Relaxed structures from a DFT study of the reaction O-H* + (O)2Zr(C5H5)(NMe2)* → (O)3Zr(C5H5)* + HNMe2 (later ligand exchange; following O-H* + ZrCp(NMe2)3 → O-Zr(C5H5)(NMe2)2* + HNMe2 and then O-H* + O-Zr(C5H5)(NMe2)2* → (O)2Zr(C5H5)(NMe2)* + HNMe2; the grafted Zr is bonded to three O of the surface) on hydroxylated α-Al2O3(0001), with 15.3 bridging OH per nm²

They can include metastable forms, forms that only their symmetry keeps from distorting, and reference structures, such as a clean host or a free molecule. Many lattices were held, and may come from another functional. Learned potentials proposed many of the starting structures, and made any amorphous part.

A slab (49 Al, 5 C, 23 H, 84 O and 1 Zr atoms), relaxed in r2SCAN+rVV10 with the first 35 atoms held:
162
Lattice="12.5758 0 0 -6.2879 10.891 0 0 0 25" pbc="T T F"
Al 0.001 0 6
Al 8.085 1.556 6
Al 3.594 3.112 6
Al -0.897 4.668 6
Al 7.187 6.224 6
Al 2.696 7.78 6
Al -1.796 9.335 6
O 11.002 0.59 6.137
O 1.299 1.069 6.137
O 3.871 1.453 6.137
O 6.511 2.146 6.137
O 9.383 2.625 6.137
O -0.621 3.009 6.137
O 2.019 3.702 6.137
O 4.892 4.181 6.137
O 7.464 4.565 6.137
O -2.472 5.258 6.137
O 0.401 5.737 6.137
O 2.972 6.121 6.137
O 5.612 6.814 6.137
O -4.091 7.293 6.137
O -1.519 7.677 6.137
O 1.121 8.369 6.137
O 3.994 8.848 6.137
O 6.565 9.233 6.137
O -3.37 9.925 6.137
O -0.498 10.404 6.137
O 2.074 10.788 6.137
Al 5.39 1.038 7.002
Al 0.899 2.594 7.002
Al 8.984 4.149 7.002
Al 4.492 5.705 7.002
Al 0.001 7.261 7.002
Al -4.49 8.817 7.002
Al 3.594 10.373 7.002
Al 2.696 0.519 7.279
Al 10.779 2.073 7.278
Al 6.289 3.631 7.279
Al 1.799 5.187 7.277
Al -2.695 6.744 7.278
Al 5.39 8.298 7.28
Al 0.898 9.855 7.279
O 4.273 0.069 8.276
O 6.787 0.561 8.274
O 9.6 0.933 8.277
O -0.215 1.621 8.279
O 2.295 2.118 8.279
O 5.106 2.49 8.277
O 7.87 3.178 8.279
O 10.381 3.671 8.277
O 0.616 4.043 8.275
O 3.374 4.734 8.281
O 5.889 5.226 8.277
O 8.702 5.598 8.279
O -1.114 6.288 8.276
O 1.396 6.781 8.278
O 4.207 7.154 8.278
O 6.974 7.844 8.28
O -3.09 8.337 8.278
O -0.285 8.709 8.275
O 2.48 9.402 8.277
O 4.992 9.894 8.274
O -4.771 10.266 8.276
Al -0.894 4.666 9.131
Al -6.283 10.884 9.148
Al 8.085 1.554 9.154
Al 3.596 3.112 9.152
Al 7.188 6.222 9.152
Al 2.694 7.78 9.153
Al -1.793 9.337 9.152
Al 5.385 1.043 9.607
Al 0.897 2.587 9.606
Al 8.974 4.147 9.607
Al 4.488 5.71 9.609
Al 0 7.262 9.602
Al -4.486 8.813 9.61
Al 3.59 10.371 9.605
O -0.69 10.302 10.446
O 8.36 0.128 10.454
O 11.19 0.47 10.463
O 1.114 0.959 10.461
O 3.864 1.687 10.458
O 6.692 2.038 10.465
O 9.194 2.519 10.463
O -0.629 3.22 10.453
O 2.185 3.594 10.477
O 4.698 4.079 10.462
O 7.462 4.788 10.462
O -2.29 5.145 10.47
O 0.206 5.623 10.461
O 2.965 6.349 10.463
O 5.803 6.701 10.461
O 8.306 7.185 10.47
O -1.516 7.883 10.468
O 1.304 8.268 10.457
O 3.815 8.741 10.454
O 6.57 9.455 10.458
O -3.181 9.808 10.465
Al 2.704 0.519 11.383
Al 10.771 2.049 11.377
Al 6.284 3.63 11.388
Al 1.798 5.191 11.383
Al -2.685 6.736 11.408
Al 5.401 8.298 11.384
Al 0.901 9.87 11.389
Al 12.565 0.015 11.717
Al 8.054 1.571 11.729
Al 3.564 3.143 11.723
Al -0.947 4.638 11.67
Al 7.166 6.243 11.717
Al 2.696 7.817 11.723
Al -1.806 9.363 11.719
H -0.074 8.006 12.399
O 4.234 7.32 12.547
O 6.91 0.445 12.581
H 4.832 0.598 12.649
O 9.602 1.085 12.557
O -0.417 1.539 12.622
O 2.428 2.008 12.593
O 5.102 2.668 12.567
O 7.656 3.094 12.629
O 10.524 3.521 12.603
O 3.142 4.663 12.615
O 6.043 5.112 12.606
O 8.703 5.768 12.576
O 1.573 6.738 12.62
O 6.774 7.766 12.623
O -2.911 8.21 12.617
H 7.526 8.384 12.641
O -0.264 8.934 12.587
O 2.294 9.344 12.6
O 5.153 9.777 12.601
H 3.038 9.97 12.621
O -4.757 10.431 12.56
O -2.219 10.883 12.613
H 0.349 2.139 12.659
H 8.412 3.707 12.657
O 0.548 4.342 12.7
H 3.867 5.311 12.659
O -1.304 6.177 12.685
H 7.182 0.081 13.428
H 2.798 1.742 13.439
H -1.602 3.199 13.39
H 6.443 4.821 13.43
H -2.488 7.971 13.447
H 5.537 9.484 13.432
H 9.762 1.329 13.469
H 5.272 2.92 13.475
H 8.846 6.065 13.475
H 4.373 7.534 13.47
H -4.579 10.676 13.468
Zr 0.296 5.942 13.815
H 1.704 8.195 15.61
H -0.958 8.392 15.552
C 1.009 7.397 15.838
C -0.401 7.498 15.799
H -1.993 5.969 16.13
C -0.942 6.223 16.086
H 2.344 5.658 16.249
C 1.343 6.059 16.156
C 0.137 5.328 16.305
H 0.052 4.28 16.563
